Formula & Space group & System & Theory & Remark & Isotropic hyperfine constant a_iso of ¹³⁹La [MHz] & Lanthanum-139 axial hyperfine parameter b (with A∥ = a + 2b) [MHz] \\
\hline
hexagonal lanthanum(III) oxide & P-3m1, #164 & H–H defect pair (H_i–H_i), charge -1, spin 1/2, about C2 symmetry, nucleus: La with 7 O at 2.35 to 2.87 Å and 1 H at 2.66 Å, 4.78 Å from the atom with the most spin, mean of 2 alike & DD-PBE0 on HSE06 geometries & this charge is never the stable one; the isotropic part lacks core polarization & 21.7 & 3.23 \\